According to r2SCAN+rVV10, Ho(C₂O₄)F·4H₂O (space group C2/c, No. 15) (remark: has imaginary modes) has a lowest phonon frequency ω_min (imaginary shown as negative) of -79 1/cm, a highest phonon frequency ω_max of 3679 1/cm and a maximum ω_LO(Γ) of 3679 1/cm. According to r2SCAN+U+rVV10, WOCl3 (space group P42/mnm) (remark: has imaginary modes) has a lowest phonon frequency ω_min (imaginary shown as negative) of -77 1/cm, a highest phonon frequency ω_max of 952 1/cm and a maximum ω_LO(Γ) of 839 1/cm. At the DFT-r2SCAN level, HfTiO4 (space group I-4m2) (remark: has imaginary modes) shows a lowest phonon frequency ω_min (imaginary shown as negative) of -131 1/cm, a highest phonon frequency ω_max of 858 1/cm and a maximum ω_LO(Γ) of 813 1/cm. At the r2SCAN+U level, MnSnGeO₅ (space group C2/c, No. 15) (remark: has imaginary modes) shows a lowest phonon frequency ω_min (imaginary shown as negative) of -86 1/cm, a highest phonon frequency ω_max of 858 1/cm and a maximum ω_LO(Γ) of 845 1/cm. At the DFT-r2SCAN level, Y(CO₃)₂ (space group I4̄2d, No. 122) (remark: has imaginary modes) shows a lowest phonon frequency ω_min (imaginary shown as negative) of -93 1/cm. According to r2SCAN+rVV10, VW₂Se₂S₄ (space group P3m1, No. 156) (remark: has imaginary modes) has a lowest phonon frequency ω_min (imaginary shown as negative) of -10 1/cm. According to DFT-r2SCAN, Eu₂Mg₃H₁₀ (space group C2/m, No. 12) (remark: has imaginary modes) has a lowest phonon frequency ω_min (imaginary shown as negative) of -264 1/cm and a highest phonon frequency ω_max of 1593 1/cm. At the DFT-r2SCAN level, CaCu2F11 (space group I4/mcm) (remark: has imaginary modes) shows a lowest phonon frequency ω_min (imaginary shown as negative) of -233 1/cm. According to r2SCAN+rVV10, Ag₂HgGeTe₂S₂ (space group Fmm2, No. 42) (remark: has imaginary modes) has a lowest phonon frequency ω_min (imaginary shown as negative) of -19 1/cm. At the DFT-r2SCAN level, Sr2Ag2IrO6 (space group C2/m) (remark: has imaginary modes) shows a lowest phonon frequency ω_min (imaginary shown as negative) of -36 1/cm. At the DFT-r2SCAN level, Zr₂Ir (space group I4/mcm, No. 140) (remark: has imaginary modes) shows a lowest phonon frequency ω_min (imaginary shown as negative) of -52 1/cm and a highest phonon frequency ω_max of 239 1/cm. According to r2SCAN+rVV10, As₂Se₅ (space group Fdd2, No. 43) (remark: has imaginary modes) has a lowest phonon frequency ω_min (imaginary shown as negative) of -9 1/cm, a highest phonon frequency ω_max of 301 1/cm and a maximum ω_LO(Γ) of 301 1/cm. According to r2SCAN+U, ZnFeSnO₄ (space group Imma, No. 74) (remark: has imaginary modes) has a lowest phonon frequency ω_min (imaginary shown as negative) of -89 1/cm, a highest phonon frequency ω_max of 645 1/cm and a maximum ω_LO(Γ) of 645 1/cm. According to DFT-r2SCAN, Sr₅CaAl₂O₈F₂ (space group Fmm2, No. 42) (remark: has imaginary modes) has a lowest phonon frequency ω_min (imaginary shown as negative) of -17 1/cm, a highest phonon frequency ω_max of 832 1/cm and a maximum ω_LO(Γ) of 832 1/cm. At the r2SCAN+rVV10 level, SrAu₂SnS₄ (space group I222, No. 23) (remark: has imaginary modes) shows a lowest phonon frequency ω_min (imaginary shown as negative) of -30 1/cm, a highest phonon frequency ω_max of 355 1/cm and a maximum ω_LO(Γ) of 355 1/cm. At the DFT-r2SCAN level, AgZn₂F₆ (space group C2/m, No. 12) (remark: has imaginary modes) shows a lowest phonon frequency ω_min (imaginary shown as negative) of -136 1/cm and a highest phonon frequency ω_max of 481 1/cm.